Simulation summary

alpha-quartz GeO2 (P3121), Al on Ge's site, charge +1, spin 1, about C2 symmetry, nucleus: Ge with 4 O at 1.72 to 1.75 Å, 3.76 Å from the atom with the most spin, mean of 2 alike by r2SCAN on HSE06 geometries (remark: the isotropic part lacks core polarization) → isotropic hyperfine coupling A_iso of the ⁷³Ge nucleus 2.01 MHz, ⁷³Ge dipolar hyperfine constant T (A∥ = a_iso + 2T) -0.08 MHz